Computed values

Formula  Symmetry  System  Functional  Remark  Result
vapor-phase ligand metathesis of Co(CH2CHCH2)(CO)3 with BCl3 giving CoCl(CO)3 and BCl2CH2CHCH2  -  -  PBE0-D3(BJ) on a saddle from the learned potential OrbMol-v2  not checked against measurements; DFT didn't confirm this saddle  E(TS) − E(separated reactants), triplet path 93.0 kJ mol⁻¹
Al3Ru2  I4/mmm  Zn diffusion by exchange with a vacancy, substitutional on the Ru site, paired with V_Ru  DFT (r2SCAN)  this method missed its lab check; an upper bound  Ea for diffusion at constant cv 2.98 eV
ordered Mg0.75Cd0.25Te  P-43m  Rh atom occupying a Mg lattice site, chemically ordered alloy, elemental reservoirs (Δμi = 0 for all species)  hybrid DFT (HSE06)  a hybrid suits this metal reservoir poorly; not checked against measurements  formation energy (EF = Eg/2) 2.59 eV; ground-state defect charge for EF − EV = Eg/2 0.00 e; E_form at the VBM (q = +1) 2.20 eV; E_form at the VBM (q = 0) 2.59 eV; E_form at the VBM (q = -1) 4.34 eV
pristine wurtzite ZnO(10-10)  -  ligand transfer O* + BF3 → O-BF2* + F*, which hands F to a top Zn atom (originally bonded to 3 O), surface unit cell of 1.34 nm²  transition-state theory on r²SCAN+rVV10  not checked against measurements; a higher saddle may lie on the way; the saddle covers only a later part of the step  log10 of the rate coefficient in s⁻¹ for crossing the activation barrier from the adsorbed state, 150 °C 7.3; log10 of the rate coefficient in s⁻¹ for crossing the activation barrier from the adsorbed state, 250 °C 8.5; log10 of the rate coefficient in s⁻¹ for crossing the activation barrier from the adsorbed state, 350 °C 9.2
amorphous multicomponent oxide with In, Ga and Zn cations in a mole ratio of 2:1:3  -  O atom (bonded to 1 In, 1 Ga and 1 Zn at 1.81 to 2.16 Å), quenched structure 5, no defects  HSE06 on r²SCAN geometries  such values missed their lab check; a learned potential made the glass  nuclear quadrupole coupling constant C_Q of ¹⁷O 4.39 MHz
rutile germanium dioxide  P42/mnm  vacancy–As defect pair (V_Ge–As_Ge), charge -2, spin 1/2, about C1 symmetry, nucleus: O with 2 Ge at 1.77 Å, 2.78 Å from the atom with the most spin  r²SCAN on HSE06 geometries  -  net unpaired spin inside the atomic Voronoi polyhedron 0.030 electrons
Ge(110) covered by 1 ML F (one per top Ge atom)  -  etch step (*Ge)(*GeF)2GeF + F(g) → (*Ge)(*GeF)GeF2 + *GeF• (F• breaking the Ge-Ge chain bond), surface unit cell of 1.36 nm²  HSE06-D3(BJ)//r²SCAN+rVV10  not checked against measurements  ΔE_rxn (separated reactants → product) -2.26 eV
β-gallium oxide  -  O–Hf defect pair (O_i–Hf_Ga), defect charge 0, S = 1/2, Ga position (6 × O, d_avg = 2.00 Å), ~C1 point symmetry  r²SCAN on HSE06 geometries  this charge is never the stable one  spin population summed over all Ga atoms -0.02 electrons; spin population summed over all Hf atoms -0.01 electrons; spin population summed over all O atoms 1.03 electrons
ordered Ga0.875Al0.125As  F-43m  P atom occupying a Ga lattice site, ordered alloy, Wyckoff position 4a, coordinated by 4 As at an average distance of 2.46 Å  hybrid DFT (HSE06)  -  highest stable charge state 2 e; lowest thermodynamically stable charge state 0.00 e
aqueous cleavage of the Si-C bond of SiH-CH2 at a corner of the cage Si4(CH2)6, whose other corners bear H (a cluster model of SiC) by HF  -  explicit solvation by 3 extra waters, 1 molar etchant, direct channel, not via an adduct  ωB97M-V/SMD//B3LYP-D4  this method missed its lab check  ΔE_elec of the reactant complex vs. separated reactants -21.3 kJ mol⁻¹; electronic energy of the first transition state relative to the separated reactants (2 H transfers) 141.8 kJ/mol; electronic energy of the intermediate before bond cleavage, relative to separated reactants 138.1 kJ mol⁻¹; electronic energy of the second transition state relative to the separated reactants (Si-F forms and Si-C breaks) 146.4 kJ/mol; electronic energy of the post-reactive complex measured from the reactants at infinite separation -105.2 kJ mol⁻¹
conversion of adsorbed 1,5-cyclooctadiene into cyclo[CH2CH2CHCHCH2CHCHCH]* and H* on Rh(100)  -  cod: 1,5-cyclooctadiene  optB88-vdW//rev-vdW-DF2  not checked against measurements  ΔrE for separately adsorbed species -0.49 eV
m-ZrO2 (-111) slab in vacuum (P21/c, 6 cation layers)  -  2 substitutional Dy (Zr site, second cation layer) and 1 V_O per 44 Å² supercell, clean slab  r²SCAN+rVV10  not checked against measurements; includes a move of the O vacancy to the surface  mean CN_eff(Dy) 7.1; average Dy bond length 2.296 Å; mean QTAIM charge of Dy 2.12 e; minimum distance between dysprosium atoms 3.65 Å; separation of the closest Dy–V_O pair 4.58 Å; avg. bond-vector change (far from dopants) 0.09 Å